monoclinic C9H10F6O5 (P2_1, monoclinic) | r2SCAN + spin-orbit coupling | SOC-induced valence-band spin splitting: 0.00 meV | conduction-band spin splitting Δ_c: 1 meV
orthorhombic Bi2F2OS (Pmc2_1, orthorhombic) | r2SCAN + spin-orbit coupling | SOC-induced valence-band spin splitting: 10 meV | conduction-band spin splitting Δ_c: 330 meV
FrAlS2 (C2/c) | r2SCAN + spin-orbit coupling | SOC-induced valence-band spin splitting: 0.00 meV | k-linear spin-splitting coefficient of the valence band: 0.00 eV Å | conduction-band spin splitting Δ_c: 0.00 meV | spin-splitting parameter α of the conduction band: 0.00 eV Å
monoclinic C4H3BrN2O (P2_1/c, monoclinic) | r2SCAN + spin-orbit coupling | SOC-induced valence-band spin splitting: 0.00 meV | k-linear spin-splitting coefficient of the valence band: 0.00 eV Å | conduction-band spin splitting Δ_c: 0.00 meV | spin-splitting parameter α of the conduction band: 0.00 eV Å
monoclinic Cu2HfSe5Sr2 (C2/m, monoclinic) | r2SCAN + spin-orbit coupling | SOC-induced valence-band spin splitting: 0.00 meV | k-linear spin-splitting coefficient of the valence band: 0.00 eV Å | conduction-band spin splitting Δ_c: 0.00 meV | spin-splitting parameter α of the conduction band: 0.00 eV Å
rhombohedral FHKRb (R3m, rhombohedral) | r2SCAN + spin-orbit coupling | SOC-induced valence-band spin splitting: 15 meV | conduction-band spin splitting Δ_c: 0.00 meV
Na2VPN4 (I-4) | r2SCAN + spin-orbit coupling | SOC-induced valence-band spin splitting: 0.00 meV | conduction-band spin splitting Δ_c: 0.00 meV
Ca2Al(OH)6Br·2H2O (P-1) | r2SCAN + spin-orbit coupling | SOC-induced valence-band spin splitting: 0.00 meV | k-linear spin-splitting coefficient of the valence band: 0.00 eV Å | conduction-band spin splitting Δ_c: 0.00 meV | spin-splitting parameter α of the conduction band: 0.00 eV Å